DFT results

DD-PBE0 on HSE06 geometries run on 4H-SiC (P63mc), F on C's site next to Si on C's site, 4H polytype, charge 0, spin 1/2, on the quasi-cubic site of C and the quasi-cubic site of C, about C1 symmetry finished: net spin magnetization summed over all C sites = 0.26 electrons, net spin magnetization summed over all F sites = 0.06 electrons, net spin magnetization summed over all Si sites = 0.68 electrons
ωB97M-V/SMD//B3LYP-D4 with 12 explicit outer waters run on [Pd(C2H4NO2)(OH)(H2O)] in aqueous solution, square planar, singlet, ligand bound by 1 amine N and 1 carboxyl O; ligand, in any protonation state: glycinate finished: net IAO charge on the outer-sphere waters = -0.09 e